Simulation summary

## near-interfacial H_i defect in an a-Al2O3/a-SiO2 stack, z = 1.5 Å into a-SiO2 (z = 0 at interface 2), nearest bonded atoms 1 O at q = +1 and 1 Al at q = -1
HSE06 hybrid DFT results
remark: one site in one model; this method missed its lab check
E(+1/-1) − EV, with EV of amorphous Al2O3: 4.01 eV
trap depth below the conduction band of amorphous Al2O3, +1/-1 transition: 1.43 eV
E(+1/-1) − EV, with EV of amorphous SiO2: 4.49 eV
trap depth below the conduction band of amorphous SiO2, +1/-1 transition: 2.98 eV

## As on Ga's site near the interface of Al2O3 on As-terminated In0.5Ga0.5As(001), 8.4 Å into the In0.5Ga0.5As from interface 2, the lower As-terminated (001) face of In0.5Ga0.5As against Al2O3, at a site bonded to 4 As
HSE06 hybrid DFT results
remark: one site in one model; this method missed its lab check
E(+1/0) − EV, with EV of amorphous Al2O3: 4.04 eV
trap depth below the conduction band of amorphous Al2O3, +1/0 transition: 1.40 eV

## H_i in the interfacial region of Al2O3 on Si(001), 0.2 Å into the Si from interface 2, the lower (001) face of Si against Al2O3, bonded to 1 O at charge +1, bonded to 1 Si at charge -1
HSE06 hybrid DFT results
remark: one site in one model; a metastable level; this method missed its lab check
E(0/-1) − EV, with EV of amorphous Al2O3: 3.81 eV
trap depth below the conduction band of amorphous Al2O3, 0/-1 transition: 1.63 eV

## interstitial O near the interface of Al2O3 on GaN(0001), 3.1 Å into the amorphous Al2O3 from interface 1, the Ga face, (0001), of GaN against Al2O3, bonded to 2 Al + 1 O at charge 0, bonded to 3 Al at charge -2
HSE06 hybrid DFT results
remark: one site in one model; a metastable level; this method missed its lab check
E(-1/-2) − EV, with EV of amorphous Al2O3: 1.54 eV
trap depth below the conduction band of amorphous Al2O3, -1/-2 transition: 3.90 eV